compound, space group, case, functional, remark, result, expt.
monoclinic silver(I) carbonate, -, "Co on the C site (CoC), 1 of 6 replaced", SOGGA11, "doubtful: the moment doesn't fit the electron count, so bands are partly filled on this k-mesh", cell spin magnetic moment 3.83 Bohr magnetons; largest single-site spin moment (m_max) 2.534 Bohr magnetons, -
tetragonal Ca4BiTe2Br, I4/mmm, "I on the Te site (ITe), 1 of 10 replaced", N12, doubtful: it includes the strain energy of another functional's geometry, substitutional energy 0.74 eV, -
NbAu2Ag, -, "(110)-cut slab, thickness ≈ 8 Å, Cu substituted for the outermost Ag", PBEsol, doubtful, D(E) averaged from about 0.2 eV below to about 0.2 eV above EF 0.829 states/eV per atom, -
rhombohedral NiGaF6, R-3, "(10-10) slab, slab thickness = 7.1 Å", HSE06, -, calculated band gap 2.69 eV, -
CdZn4O5, I-4, "(100) surface, 7.3 Å film", MACE-MPA-0 (machine-learned potential), -, surface energy γ 1.27 J/m^2, -
monoclinic La2CoGe2, C2/m, "neutral La vacancy defect (VLa) (8-fold site), relative to the pure elements, supercell of 30 atoms", BEEF-vdW, doubtful: it includes the strain energy of another functional's geometry, E_f 2.89 eV, -
orthorhombic Na2PtS2, Immm, "(010) slab, slab thickness = 9.9 Å", PET-OMat-S+D3(BJ) (machine-learned potential), -, surface energy γ 0.77 J/m^2, -
tetragonal Y4AuAl3, P4/mmm, "(110) slab, slab thickness = 7.6 Å", r2SCAN, -, work function Φ 3.65 eV, -
orthorhombic Ti6TaIn5, Cmmm, "Sn on the In site (SnIn) (site 1 of 3), dopant: Sn, 20%", BEEF-vdW, -, D(E) averaged from about 0.4 eV below to about 0.4 eV above EF 0.969 states/eV per atom, -
Cs2MnBr6, -, "(111)-cut slab, thickness ≈ 12 Å, indices referred to the ordered cell, K substituted for the outermost Cs", HSE06, -, largest single-site spin moment (m_max) 3.480 Bohr magnetons, -
cubic Cr3Ge, Pm-3n, "Ni on the Ge site (NiGe), 1 of 8 replaced", r2SCAN, -, substitutional energy 0.76 eV, -
monoclinic AlInSe5, Cc, -, r2SCAN+D3(BJ), -, cell volume per atom 26.5 A^3/atom, -
hexagonal ZrSeTe, P63mc, "atomically thin sheet, 1-layer-thick film", r2SCAN, -, EA 4.88 eV, -
rhombohedral Pt2NiSi4, R-3m, -, PBEsol, -, cell volume per atom 14.8 A^3/atom, -
Ta3WRu2, Imma, "(001) surface, 6.7 Å film", PBEsol, -, work function Φ 4.79 eV, -
trigonal Mn2Ga2Sn, P-3m1, "(0001) slab, slab thickness = 14.9 Å", optPBE-vdW, -, D(E) averaged from about 0.2 eV below to about 0.2 eV above EF 0.799 states/eV per atom; spin polarisation near the Fermi level -42.33 %; largest single-site spin moment (m_max) 3.021 Bohr magnetons, -
trigonal IrCo5Ni4, P3m1, "Pd on the Ni site (PdNi) (site 2 of 4), dopant: Pd, 8.33%", PBEsol+DMFT, -, maximum long-time d-shell magnetic moment in the paramagnetic phase 0.851 Bohr magnetons; maximum short-time (τ = 0) d-shell moment 1.644 Bohr magnetons, -
TiRu2Pt2Al3, P4mm, "(110) surface, 10.9 Å film", r2SCAN, -, ⟨dNN⟩ 2.542 Å; geometric slab thickness excluding atomic radii 8.984 Å; shortest interatomic distance 2.389 Å, -
orthorhombic V3Rh5, Amm2, -, SevenNet-l3i5 (machine-learned potential), -, K0 224 GPa, -
tetragonal Lu2Ni2In, P4/mbm, "Hg on the In site (HgIn), 1 of 6 replaced", r2SCAN+SOC, -, D(E) averaged from about 0.4 eV below to about 0.4 eV above EF 0.639 states/eV per atom, -
tetragonal Ca4MgZn3, I4/mmm, -, WC, -, D(E) averaged from about 0.4 eV below to about 0.4 eV above EF 0.737 states/eV per atom, -
tetragonal CaCuAl, I4/mmm, "(100) slab, slab thickness = 4.3 Å", PBEsol, -, D(E) averaged from about 0.2 eV below to about 0.2 eV above EF 0.756 states/eV per atom, -
MgCu2-type terbium dialuminide, -, -, PBEsol, -, unit-cell parameter a 7.774 Å, a = 7.87 Å
bixbyite indium sesquioxide, Ia-3, "As on the In site (AsIn) (site 1 of 2), 1 of 16 replaced", r2SCAN+rVV10, doubtful: it includes the strain energy of another functional's geometry, substitutional energy 2.95 eV, -
Y2HfGa2, -, "(100)-cut slab, thickness ≈ 14 Å, indices referred to the ordered cell, Pb substituted for the outermost Ga", r2SCAN, -, D(E) averaged from about 0.2 eV below to about 0.2 eV above EF 0.976 states/eV per atom, -
tetragonal MgSc5Pt4, P4/mmm, -, HSE12s, -, calculated band gap 0.00 eV, -
BeCd2ZnS4, R3m, -, PBEsol, -, Debye temperature from elastic constants 287.1 K, -
hexagonal Ti12AlCd3P2, P-6, -, PBEsol, -, E_f -0.39 eV per atom, -
AlGa3Sb2As2, Amm2, -, r2SCAN, doubtful: two programs disagree under PBEsol, cell volume per atom 27.2 A^3/atom, -
trigonal IrAg2CuAl4, P3m1, "neutral Ir-on-Al antisite (IrAl) (next to 3 Ir), relative to the pure elements, supercell of 32 atoms", SevenNet-0 (machine-learned potential), -, E_f 0.68 eV, -
A15 Nb3Pt, -, "Ca on the Nb site (CaNb), 1 of 24 replaced", r2SCAN, -, substitutional energy 1.67 eV, -
monoclinic Hg8S6TeSe, Pm, -, Stillinger-Weber (force field), -, aggregate shear-wave velocity VS 1.666 km s⁻¹; Debye temperature from elastic constants 187.1 K, -